transition-state theory on r2SCAN+rVV10 (no better than guessing on published processes) predicts that the initial uptake of (cyclopentadienyl)tris(dimethylamido)hafnium after the inhibitor trimethylamine (100 Pa; a full layer wherever it stays) on bare Ru(0001) as against amorphous HfO₂ with 6.7 × 10¹⁴ OH/cm² (precursor at 10 Pa) (remark: this method missed its lab check on sticking probabilities; first steps on ideal surfaces, not a film's selectivity; one patch of a glass that a learned potential made; this approach missed its lab check on selectivity; uptake on Ru(0001) may be too high) has a base-10 logarithm of the uptake rate on Ru(0001) relative to HfO₂ at 150 °C of -16.2, a base-10 logarithm of the uptake rate on Ru(0001) relative to HfO₂ at 250 °C of -15.2 and a base-10 logarithm of the uptake rate on Ru(0001) relative to HfO₂ at 350 °C of -14.5.